{"compound": "HgInGa4Se8", "space_group": "P-42m", "system": "-0.5% biaxial strain in the (001) plane", "method": "HSE06", "computed VBM–CBM gap [eV]": 0.0}
{"compound": "LaNiO6Br", "space_group": "P312, no. 149", "system": "at the lattice parameters of LaNiO6I", "method": "HSE06", "net magnetic moment μ [μ_B/atom]": 0.2}